(1,5-cyclooctadiene)(ethylcyclopentadienyl)iridium adsorbed on hydroxylated α-Al2O3(0001), with 15.3 bridging OH per nm², coverage 0.73 per nm², intact by r2SCAN+rVV10 -> closest nonbonded contact between adsorbate H and surface O 2.15 angstrom, largest adsorption-induced change in Ir-C bond length -0.064 angstrom, largest C-C bond length change, adsorbed minus free molecule 0.019 angstrom